La2IrPd (space group Amm2) by DFT-PBEsol → volume 23.6 Å³ per atom
Cs2BaThS4 (space group P2/m), neutral Cs vacancy (site 1 of 2), 32-atom cell, from the pure elements by DFT-r2SCAN → defect formation energy 3.44 eV
AlCuZn₂ (space group #59) by DFT-PBEsol → energy of formation -0.07 eV per atom
Pd₂Y₃Zn (space group #123), Pd-site Co (CoPd), site fraction 1/8 by r2SCAN+rVV10 → density of states within about 0.4 eV of the Fermi level 0.645 states/eV per atom
CdPb₃S₄ (space group #44) by SG4 (remark: doubtful: it includes the strain energy of another functional's geometry) → energy of formation -0.42 eV per atom
Cs₂Se₄Sn₂Sr(010) surface (space group #12), 4.2 Å thick film by DFT-PBEsol (remark: doubtful: the cells may differ in a second way, such as a distortion that only some of them made, so their differences needn't come from the stated change) → theoretical smallest direct gap 1.258 eV
FrNa2SbS4 (space group I-42m), neutral Sb vacancy, 32-atom cell, from the pure elements by r2SCAN+D3(BJ) → defect formation energy 4.63 eV
CoNi₄Pd₂(112̄0) surface (space group #160), 3.9 Å thick film by DFT-PBEsol → work function 4.71 eV
Ba5SSe4 (space group Immm) by DFT-HSE06 → energy of formation -2.30 eV per atom
Al₄Ir₃Ru₃Ti₂ (space group #44), neutral Al-on-Ru antisite defect (AlRu) (site 2 of 3), 24-site supercell, all Δμ = 0 relative to the elemental phases by DFT-r2SCAN → defect formation energy 1.57 eV
Cs₃PSe₇Sn (space group #2), neutral Cs monovacancy (VCs) (9-fold site), 24-site supercell, all Δμ = 0 relative to the elemental phases by DFT-r2SCAN (remark: doubtful: it includes the strain energy of another functional's geometry) → defect formation energy 3.88 eV
Cd₄HgSe₅ (space group #119) by DFT-PBEsol (remark: doubtful: the gap is so narrow that the bands may be crossed or inverted) → theoretical band gap 0.14 eV
CoHfRuZr(110) surface (space group #216), 9.0 Å thick film by DFT (LDA) → density of states within about 0.2 eV of the Fermi level 0.646 states/eV per atom, largest spin moment on one atom 0.003 μB
Br₆CrCs₂Li(101̄0) surface (space group #164), 12.9 Å thick film by DFT-r2SCAN → largest spin moment on one atom 3.035 μB
CrF₆Na(001) surface (space group #225), 4.1 Å thick film by DFT-PBEsol → largest spin moment on one atom 0.843 μB
As₄Ca₂Cu₃Ni (space group #115) by DFT-HSE06 → density of states within about 0.4 eV of the Fermi level 0.293 states/eV per atom
Ag₃Cu₂ (space group #139), Cu-site Au (AuCu), site fraction 1/10 by DFT-r2SCAN (remark: doubtful) → density of states within about 0.4 eV of the Fermi level 0.238 states/eV per atom
Mo₃Nb₂W₆(110) surface (space group #12), 8.8 Å thick film by DFT-PBEsol → work function 4.45 eV
Mn5Si3-type Si₃Zr₅ (space group #193), Zr-site Bi (BiZr) (8-fold site), x_Bi = 10% by rev-vdW-DF2 → density of states within about 0.4 eV of the Fermi level 0.657 states/eV per atom
C₆Cr₂₃ (space group #225), Cr-site Li (LiCr) (12-fold site), site fraction 1/23 by DFT-HSE06 → density of states within about 0.4 eV of the Fermi level 0.403 states/eV per atom
ilmenite-type magnesium metasilicate, Si-site In (InSi), site fraction 1/8 by DFT-r2SCAN → substitution energy 6.85 eV
O₃SbSm₃(100) surface (space group #12), 11.9 Å thick film by DFT-PBEsol → density of states within about 0.2 eV of the Fermi level 3.578 states/eV per atom, spin polarisation near the Fermi level 97.49 %, largest spin moment on one atom 5.199 μB
AlCa₄Zn(110) surface (space group #123), 13.0 Å thick film by DFT-HSE06 → theoretical band gap 0.00 eV
NiPd₃Se₆ (space group #146), Se-site S (SSe) (site 1 of 2), site fraction 1/24 by DFT-r2SCAN → substitution energy 0.05 eV